Calculated properties

r2SCAN+rVV10 predicts that isolated Mn(ads) at step B (triangular microfacet) of Ag(111) has a distance to the nearest Ag atom (at the step's foot) of 2.68 Å, a Bader charge (at the step's foot) of 0.65 e and a magnitude of its Hirshfeld spin moment (at the step's foot) of 4.83 μB.